First-principles data

formula & symmetry & case & theory & electron affinity [eV] & expt. \\
\hline
Ga3P2As & Imm2 & (100) surface, 5.8 Å film & DFT (PBEsol) & 5.00 & - \\
(11-20) ordered InP0.5As0.5 surface & P3m1, No. 156 & thickness t = 8.4 Å & DFT (PBEsol) & 3.96 & - \\
HfS6SnZr & - & nanosheet & HSEsol & 5.31 & - \\
SrCd2Sb2 & P-3m1 & (11-20) surface, 7.1 Å film & r2SCAN meta-GGA & 3.39 & - \\
wurtzite InP & P63mc & (10-10) surface, 14.4 Å film & DFT (PBEsol) & 4.21 & InP (F-43m): electron affinity = 4.37 eV (approximate value) \\
BiS2 (bismuth disulfide) & C2/m, No. 12 & (001) surface plane, thickness t = 4.4 Å & DFT (PBEsol) & 4.14 & - \\
(11-20) GaInN3Sc surface & P3m1, No. 156 & thickness t = 6.3 Å & DFT (PBEsol) & 4.56 & - \\
(11-20) BrPSbTl surface & R3m, No. 160 & thickness t = 7.9 Å & DFT (PBE) & 3.07 & - \\
GaAl2As3 & Imm2 & (010) surface, 12.1 Å film & DFT (PBEsol) & 4.27 & - \\
AlH3 & Pnnm & (010) surface, 7.4 Å film & DFT-LDA & 4.27 & - \\
(0001) α-quartz silica surface & P3_121, No. 152 & thickness t = 11.0 Å & PW91 & 4.34 & SiO2 (amorphous): electron affinity = 0.9 eV (300 K, approximate) \\
Ge2SiC & P3m1 & (11-20) surface, 7.2 Å film & DFT (PBEsol) & 4.56 & - \\